* lone ruthenium atom on copper (111) carrying 25% of a monolayer of nitrogen: r²SCAN+rVV10 (remark: this method missed its lab check on metal adatoms; the adatom is metastable, as it's lower once it enters or rearranges the surface; the added element's arrangement is assumed) adatom adsorption energy E_ads (gas-phase atom as zero, negative if bound) -6.946 eV
* isolated Co adatom on one Cu layer pseudomorphic with Ru(0001): PBEsol (remark: the same calculation in r2SCAN+rVV10 missed its lab check on metal adatoms; the added element's arrangement is assumed) adatom adsorption energy E_ads (gas-phase atom as zero, negative if bound) -3.503 eV
* a single Ir adatom on Ir(111): r²SCAN+rVV10 (remark: this method missed its lab check on metal adatoms) adatom adsorption energy E_ads (gas-phase atom as zero, negative if bound) -5.420 eV
* individual silver atom adsorbed on TiN(111) with a full oxygen adlayer continuing the nitrogen sublattice: r²SCAN+rVV10 (remark: this method missed its lab check on metal adatoms; an idealized termination) adatom adsorption energy E_ads (gas-phase atom as zero, negative if bound) -1.287 eV
* isolated W adatom on W(110): RPBE (remark: the same calculation in r2SCAN+rVV10 missed its lab check on metal adatoms) adatom adsorption energy E_ads (gas-phase atom as zero, negative if bound) -6.520 eV
* a single Ru adatom on Co(0001) with Mg in a quarter of its top layer: RPBE (remark: the same calculation in r2SCAN+rVV10 missed its lab check on metal adatoms; the added element's arrangement is assumed) adatom adsorption energy E_ads (gas-phase atom as zero, negative if bound) -4.791 eV
* isolated Co adatom on one Nb layer pseudomorphic with Ta(110): RPBE (remark: the same calculation in r2SCAN+rVV10 missed its lab check on metal adatoms; functionals disagree on its spin; the added element's arrangement is assumed) adatom adsorption energy E_ads (gas-phase atom as zero, negative if bound) -3.926 eV
* single adsorbed Mo atom on Mo(110) surface-alloyed with Pd to 25% of the top layer: RPBE (remark: the same calculation in r2SCAN+rVV10 missed its lab check on metal adatoms; the added element's arrangement is assumed) adatom adsorption energy E_ads (gas-phase atom as zero, negative if bound) -4.658 eV
* single adsorbed Rh atom on Rh(111) surface-alloyed with Mo to 25% of the top layer: PBEsol (remark: the same calculation in r2SCAN+rVV10 missed its lab check on metal adatoms; the added element's arrangement is assumed) adatom adsorption energy E_ads (gas-phase atom as zero, negative if bound) -5.806 eV
* single Cu adatom on graphene under 3% of biaxial tension: r²SCAN+rVV10 (remark: this method missed its lab check on metal adatoms) adatom adsorption energy E_ads (gas-phase atom as zero, negative if bound) -0.728 eV
* W monomer on monolayer WSe2: PBEsol (remark: the same calculation in r2SCAN+rVV10 missed its lab check on metal adatoms; the adatom is metastable, as it's lower once it enters or rearranges the surface) adatom adsorption energy E_ads (gas-phase atom as zero, negative if bound) -1.544 eV
* one Cu atom adsorbed on bare β-Mo2N-type tetragonal W2N(001): rev-vdW-DF2 (remark: the same calculation in r2SCAN+rVV10 missed its lab check on metal adatoms; the surface is metastable, as it has a lower form) adatom adsorption energy E_ads (gas-phase atom as zero, negative if bound) -3.522 eV